First-principles data

We ran CCSD(T)//ωB97X-D3(BJ) on the gas-phase dissociative electron attachment e⁻ + BCl2(NEtMe) → BCl2 + NEtMe⁻ (remark: not checked against measurements) and found that its thermochemical threshold energy at 0 K is 4.76 eV.
We ran PBE0-D3(BJ)//ωB97X-D3(BJ) on electron-impact cracking of WH2 gas to WH⁺ + H + 2e⁻ (remark: not checked against measurements) and found that its thermochemical threshold energy at 0 K is 10.88 eV.